Simulation summary

[r2SCAN] orthorhombic InCu3O2 (Pccm), neutral antisite Cu on the In sublattice (Cu_In), 24-atom simulation cell: electronic DOS in a window of about ±0.4 eV centered on the Fermi energy = 0.162 states/eV per atom
[HSE06] Ta3Al, (010) surface slab, film thickness ~10 Å, plane indexed on the ordered lattice: WF = 4.51 eV
[LDA] (110) tetragonal Ti4Nb4Ir surface (I4/mmm), 13.6 Å thin film (remark: doubtful: it includes the strain energy of another functional's geometry): surface energy γ = 2.53 J m-2
[r2SCAN] orthorhombic AgCNS, Se-for-Ag substitution (Se_Ag), 1-in-8 replacement: substitutional energy = 1.90 eV
[PBEsol] Cd2Hg3S2Se3 (Cm): enthalpy of formation = -0.34 eV/atom
[PBEsol] monoclinic YSc5SiSe3S2 (Cm): enthalpy of formation = -1.70 eV/atom
[r2SCAN+SOC] trigonal Ca6Mg6Pd11AuGa12 (P31m): electronic DOS in a window of about ±0.4 eV centered on the Fermi energy = 0.395 states/eV per atom
[HSE06] monoclinic rubidium tetrabromoaurate(III) (P21/c), (001)-oriented surface, 8.7 Å thin film: ionization potential (IP) = 7.53 eV
[SevenNet-l3i5 (machine-learned potential)] rhombohedral MnFe2Ni2 (R-3m), Ru-for-Fe substitution (Ru_Fe), 1-in-14 replacement: substitutional energy = 0.80 eV
[r2SCAN+rVV10] orthorhombic germanium(II) sulfide (Amm2), neutral missing Ge atom (v_Ge) (4-fold site), 24-atom simulation cell: electronic DOS in a window of about ±0.4 eV centered on the Fermi energy = 0.257 states/eV per atom
[PBEsol] monoclinic Ca2AlGeAs (P21/m): lowest Γ-point phonon frequency excluding acoustic modes (imaginary reported as negative) = 71.16 cm^-1
[r2SCAN+rVV10] rhombohedral ordered Hf0.5Ti0.5C (R3m): electronic DOS in a window of about ±0.4 eV centered on the Fermi energy = 0.139 states/eV per atom
[r2SCAN-L] orthorhombic BaIr2Sn2 (Cmme): electronic DOS in a window of about ±0.4 eV centered on the Fermi energy = 0.594 states/eV per atom
[HSE06] MgY2Cu2 (P4/mbm): calculated E_g = 0.00 eV
[r2SCAN] rhombohedral YZrPSe (R3m): calculated E_g = 0.00 eV
[r2SCAN+rVV10] monoclinic Y5S7 (C2/m), P-for-S substitution (P_S) (site 2 of 4), 1-in-21 replacement: electronic DOS in a window of about ±0.4 eV centered on the Fermi energy = 0.124 states/eV per atom
[r2SCAN] (110) tetragonal Hf2ZrNi surface (P4/mmm), 6.7 Å thin film: mean nearest-neighbour distance = 2.739 Å, slab thickness d between the centres of the outermost atoms = 4.388 Å, separation of the closest pair of atoms = 2.611 Å
[r2SCAN+rVV10+SOC] Ga5AlP3As3 (P3m1), Sn substituting for Ga (site 1 of 5), 1 in 15 (remark: doubtful): substitutional energy = 1.91 eV
[r2SCAN+rVV10] Pt2NiCu5 (Pbam), neutral Pt-on-Ni antisite, 32-atom cell: electronic DOS in a window of about ±0.4 eV centered on the Fermi energy = 0.637 states/eV per atom
[PBEsol] orthorhombic LaPtSi2 (Cmcm): compression modulus = 128 GPa
[vdW-DF3-opt2] tetragonal NbPt3 (I4/mmm): electronic DOS in a window of about ±0.4 eV centered on the Fermi energy = 0.572 states/eV per atom
[rev-vdW-DF2] trigonal Pt4S6SeTe (P3m1), neutral missing S atom (v_S) (site 2 of 6), 36-atom simulation cell: electronic DOS in a window of about ±0.4 eV centered on the Fermi energy = 0.276 states/eV per atom
[PBEsol] Ba2BiSbO6 (C2/m): enthalpy of formation = -2.11 eV/atom
[HSE06] alpha-TeO2 (P41212), (101) surface, 8.1 Å film: ionization potential (IP) = 6.78 eV
[HSE06] monoclinic Mg4SnTeSe4 (Cm): average distance between Te and its 4 nearest neighbours = 2.792 Å, average distance between Se and its 4 nearest neighbours = 2.667 Å
[SCAN+rVV10] tetragonal MgAgCu2 (I4/mmm): electronic DOS in a window of about ±0.2 eV centered on the Fermi energy = 0.286 states/eV per atom, ⟨v_F⟩ = 11.87 10⁵ m/s
[WC] monoclinic Cs2SrZn2Se4 (C2/m): calculated smallest direct gap = 1.817 eV
[r2SCAN+SOC] (100) tetragonal LaIr2In2 surface (I4/mmm), 4.3 Å thin film: WF = 3.81 eV
[HISS] (10-10) hexagonal cerous bromide surface (P63/m), 13.8 Å thin film: conduction band minimum below the vacuum level = 3.38 eV
[PBEsol] CdSnO3 (Pnma), Tl substituting for Cd, 1 in 8: substitutional energy = 1.49 eV
[PBEsol] orthorhombic Fe2Co3Ni3B4 (Amm2): enthalpy of formation = -0.31 eV/atom
[PBEsol] orthorhombic W2Mo2CrC5 (Amm2), O-for-C substitution (O_C) (site 4 of 5), 1-in-25 replacement: electronic DOS in a window of about ±0.4 eV centered on the Fermi energy = 0.197 states/eV per atom